{"formula": "SnPb3S2Se2", "case": "2D form", "xc": "LDA", "remark": "doubtful", "E_vac − E_CBM [eV]": 3.57}
{"formula": "YTaO4 (yttrium tantalate)", "sg": "P2_1, No. 4", "case": "(100) surface plane, d_slab = 10.2 Å", "xc": "r2SCAN", "E_vac − E_CBM [eV]": 3.52}
{"formula": "In5As3Sb2(100) surface", "sg": "I-4m2, No. 119", "case": "d_slab = 6.7 Å", "xc": "PBE+D4", "E_vac − E_CBM [eV]": 4.45}
{"formula": "Al2O3", "sg": "R-3", "case": "(11-20) surface, 4.8 Å film", "xc": "RPBE", "E_vac − E_CBM [eV]": 3.25, "expt.": "Al2O3 (phase not stated): electron affinity 1 eV"}
{"formula": "cuprite dicopper oxide(111) surface", "case": "d_slab = 4.9 Å", "xc": "PBEsol", "E_vac − E_CBM [eV]": 4.44, "expt.": "Cu2O (Pn-3m): electron affinity 3.1 eV (approximate value)"}
{"formula": "CdHgSTe", "sg": "P3m1", "case": "(11-20) surface, 6.6 Å film", "xc": "PBEsol", "E_vac − E_CBM [eV]": 4.23}
{"formula": "Ge2Si3(100) surface", "sg": "C2/m, No. 12", "case": "d_slab = 9.8 Å, hydrogen termination", "xc": "PBEsol", "E_vac − E_CBM [eV]": 3.59}
{"formula": "CoCl2 (cobalt dichloride)", "case": "2D form", "xc": "PBE", "E_vac − E_CBM [eV]": 5.89}
{"formula": "Ge2BiSbTe5(010) surface", "sg": "Cm, No. 8", "case": "d_slab = 6.1 Å", "xc": "r2SCAN", "E_vac − E_CBM [eV]": 3.67}
{"formula": "HfZrO4 (HZO)", "case": "thin (010)-oriented layer, thickness ≈ 7 Å, indexed as {100} in the underlying tetragonal cell", "xc": "PBE", "E_vac − E_CBM [eV]": 2.25}
{"formula": "CrSiTe3 (chromium silicon telluride)", "sg": "R-3, No. 148", "case": "2D form, 2-layer", "xc": "rev-vdW-DF2", "E_vac − E_CBM [eV]": 4.73}
{"formula": "InAl2As3", "sg": "P3m1", "case": "(11-20) surface, 8.2 Å film", "xc": "PBEsol", "E_vac − E_CBM [eV]": 4.16}
{"formula": "rock-salt lead(II) selenide(001) surface", "case": "d_slab = 12.2 Å", "xc": "PBEsol", "E_vac − E_CBM [eV]": 3.62, "expt.": "PbSe (Fm-3m): electron affinity 4.2 eV"}
{"formula": "BiSbSeTe2", "sg": "R3m, No. 160", "case": "2D form, 2-layer", "xc": "PBE+D3", "remark": "doubtful", "E_vac − E_CBM [eV]": 4.44}
{"formula": "CaMgO4(001) surface", "sg": "P2_1/c, No. 14", "case": "d_slab = 10.3 Å", "xc": "PBEsol", "E_vac − E_CBM [eV]": 1.51}
{"formula": "SnGeO4", "case": "thin (001)-oriented layer, film thickness ca. 8 Å, Miller indices {101} in the underlying tetragonal lattice, Se substitution at the outermost O positions", "xc": "PBE", "E_vac − E_CBM [eV]": 5.22}
{"formula": "W2S3Se", "sg": "P21/m", "case": "sheet, 1 layer", "xc": "LDA", "remark": "doubtful", "E_vac − E_CBM [eV]": 3.81}
{"formula": "GaAs (gallium(III) arsenide)", "case": "(110) surface plane, d_slab = 16.3 Å", "xc": "HSE06@PBE", "E_vac − E_CBM [eV]": 3.95, "expt.": "electron affinity 4.07 eV (single crystal, (110) face, photoelectric threshold minus gap)"}
{"formula": "LiNbO3-type lithium tantalate(11-20) surface", "case": "d_slab = 7.7 Å", "xc": "PBE", "E_vac − E_CBM [eV]": 3.86}
{"formula": "rhombohedral boron nitride", "case": "2D form, layer number N = 1", "xc": "LDA", "E_vac − E_CBM [eV]": 1.72, "expt.": "BN (cubic, F-43m): electron affinity -0.3 eV"}
{"formula": "LiAsSe2", "sg": "C2/m", "case": "(110) surface, 10.9 Å film", "xc": "PBEsol", "E_vac − E_CBM [eV]": 4.63}
{"formula": "MgZnO2", "sg": "P3m1", "case": "(11-20) surface, 4.9 Å film", "xc": "BLYP", "E_vac − E_CBM [eV]": 3.20}
{"formula": "Sn3SiS8", "case": "neutral S monovacancy (site 3 of 3) in a sheet, cell size N_atoms = 24", "xc": "HSE06@PBE", "remark": "doubtful", "E_vac − E_CBM [eV]": 5.00}
{"formula": "B2NP(11-20) surface", "sg": "P3m1, No. 156", "case": "d_slab = 7.2 Å", "xc": "HSE06", "E_vac − E_CBM [eV]": 3.45}